Calculated properties

| formula | space group | system | functional | remark | result |
|---|---|---|---|---|---|
| gamma-Y2Si2O7 | P21/c | carbon atom occupying an oxygen lattice site (C_O), crystallographic site 2a located at 0, 0, 0 | r²SCAN with HSE06 band edges | further charges may be stable | emission FWHM at 300 K for hole capture in charge state -1 0.78 eV |
| hexagonal Ba3Sr3Sb2N2 | P63/mmc | nitrogen-site vacancy (V_N) | r²SCAN+rVV10 with HSE06 band edges | further charges may be stable | emission FWHM at 300 K for hole capture in charge state +1 0.26 eV |
| orthorhombic Y2W3O12 | Pbcn | zirconium atom occupying an yttrium lattice site (Zr_Y) | r²SCAN with HSE06 band edges | - | emission FWHM at 300 K for hole capture in charge state 0 0.50 eV |
| tetragonal CdMoTeO6 | P-421m | molybdenum antisite on the tellurium site (Mo_Te) | r²SCAN+rVV10 with HSE06 band edges | further charges may be stable | emission FWHM at 300 K for hole capture in charge state +1 0.64 eV |
| tetragonal BaSm2PtO5 | P4/mbm | fluorine atom occupying an oxygen lattice site (F_O), site multiplicity 2, Wyckoff letter b, coordinates 0, 0, 0.5 | r²SCAN with HSE06 band edges | - | emission FWHM at 300 K for hole capture in charge state 0 0.70 eV |
| tetragonal ordered Mg0.5Zn0.5S | P-4m2 | magnesium-site vacancy (V_Mg) | r²SCAN with HSE06 band edges | further charges may be stable | emission FWHM at 300 K for electron capture in charge state -1 0.42 eV |
| Sr4As2O | I4/mmm | interstitial As | r²SCAN+rVV10 with HSE06 band edges | - | emission FWHM at 300 K for electron capture in charge state 0 0.38 eV |
| α-Bi2Mo3O12 | - | tin atom occupying a bismuth lattice site (Sn_Bi), crystallographic site 4e, x/a = 0.09, y/b = 0.13, z/c = 0.42 | r²SCAN with HSE06 band edges | - | emission FWHM at 300 K for hole capture in charge state -1 0.57 eV |